1. am-InGaZnO4, Ga atom (bonded to 4 O; 3.01 Å from the defect) at an O vacancy (charge +2; the missing O was bonded to 2 In and 1 Ga; nearest metals In at 2.3 Å, In at 2.5 Å, Ga at 3.0 Å, In at 3.2 Å and Ga at 3.4 Å): r²SCAN (remark: not checked against measurements; a learned potential made the glass; without the cell's charged background, about 0.2 eV higher per unit of positive charge; with the core hole its sign may differ) initial-state Ga 1s core-level shift (CLS) from the mean Ga binding energy in the defect-free film 0.32 eV, Ga 1s binding energy shift without final-state effects, relative to the same atom in the absence of the defect 0.48 eV